Within r2SCAN, Ho4Mn3RuSi4 [Pm] is found to have a V/N of 19 Å^3/atom.
Within r2SCAN, Ga$_2$Te$_5$ [I4/m] is found to have an electronic contribution to the dielectric constant from r2SCAN of 13.10.